First-principles data

the trigonal Pr₂O₂Se(0001)/trigonal MgO₂H₂(0001) heterojunction was studied in r2SCAN+rVV10 with HSE06 band edges (remark: 4f levels left out), where its valence-band edge of Pr₂O₂Se above that of MgO₂H₂ equals 2.40 eV and its conduction-band edge of Pr₂O₂Se above that of MgO₂H₂ equals -1.15 eV.

Within r2SCAN+rVV10 with HSE06 band edges, the HfS₂/PbFI vdW heterojunction (remark: this method failed a lab check: barrier for holes) is found to have a valence-band edge of PbFI above that of HfS₂ of -0.046 eV.